{"formula": "InNi2Sb", "sg": "Pmma", "case": "+1% uniaxial strain along [001]", "xc": "DFT-PBE", "longest distance from Ni to its first shell of neighbours [Å]": 2.651, "mean transverse strain [%]": -0.321}
{"formula": "S3SeSnZr", "sg": "P3m1", "xc": "PBE+D3(BJ)", "volume [Å³/atom]": 22.9}
{"formula": "BiInSe3", "case": "two-dimensional crystal", "xc": "DFT-HSE06", "computed band gap [eV]": 1.87}
{"formula": "Cl3Ge2I3Rb2", "sg": "Pmmm", "xc": "PET-OMat-S (machine-learned potential)", "volume [Å³/atom]": 36.3}
{"formula": "CGePbTe", "sg": "R3m", "xc": "optB88-vdW", "computed band gap [eV]": 0.00}
{"formula": "4H-Ag", "sg": "P63/mmc", "case": "+3% shear strain between [0001] and [11-20]", "xc": "SCC-DFTB (tight binding)", "mean Fermi velocity [10⁵ m/s]": 11.08, "energy relative to the unstrained cell [meV/atom]": 0.478, "shear stress [GPa]": 0.283}
{"formula": "InN4ScY2", "sg": "Cm", "xc": "LDA (VWN)", "mean electron effective mass [m_e]": 0.37}
{"formula": "NbO6Pb2Sc", "sg": "P4/mmm", "xc": "DFT-PBE", "remark": "doubtful", "mean electron effective mass [m_e]": 0.45}
{"formula": "NaSe2Y", "sg": "R-3m", "case": "on the lattice of NaYS2", "xc": "PBE0@PBE", "computed band gap [eV]": 3.17}
{"formula": "Ge6Pb2Si3Sn", "sg": "P31m", "xc": "PET-OMat-S (machine-learned potential)", "volume [Å³/atom]": 26.8}
{"formula": "BePS3", "case": "sheet", "xc": "DFT-PBE", "electron affinity [eV]": 3.93}
{"formula": "Al4Ni3Pt", "sg": "P4/mmm", "case": "+3.6% shear strain between [001] and [110]", "xc": "DFT-r2SCAN", "density of states within about 0.2 eV of the Fermi level [states/eV per atom]": 0.394, "energy relative to the unstrained cell [meV/atom]": 5.535, "shear stress [GPa]": 4.152}
{"formula": "Hf2ZrTiSe8", "sg": "P-3m1", "case": "+2.4% biaxial strain in the (0001) plane, other dimensions held", "xc": "r2SCAN+D3(BJ)", "mean distance to the nearest neighbour [Å]": 2.664, "shortest distance from Ti to its first shell of neighbours [Å]": 2.610, "longest distance from Ti to its first shell of neighbours [Å]": 2.610}
{"formula": "zinc-blende SZn", "sg": "F-43m", "case": "+2% uniaxial strain along [111], other dimensions held", "xc": "HSE06@PBE", "computed band gap [eV]": 3.25, "experimental value": "unstrained SZn (β, F-43m): band gap 3.6 eV (0 K)"}
{"formula": "CO4Si", "sg": "P4/nbm", "xc": "DFT (LDA)", "hole mass (harmonic mean over directions) [m_e]": 1.690}
{"formula": "Al2B2N3P", "sg": "P3m1", "xc": "GW (G₀W₀@PBE)", "computed smallest direct gap [eV]": 2.488}